Computed values

La<sub>2</sub>In<sub>3</sub>N<sub>5</sub> [Cm] by r2SCAN -> magnetic moment 0.00 μB per atom
SiS (silicon(II) sulfide) [Cmcm] by r²SCAN+rVV10 -> ΔH<sub>f</sub> -0.49 eV atom⁻¹
AgCuPdO<sub>2</sub> [P1] by r2SCAN -> maximum on-site magnetic moment 0.56 μ_B, spontaneous magnetization 0.00 T, absolute DOS spin polarization at E<sub>F</sub> 0.00 %
Ni<sub>2</sub>Pd<sub>3</sub>Au [Amm2] by r2SCAN -> ΔH<sub>f</sub> -0.01 eV atom⁻¹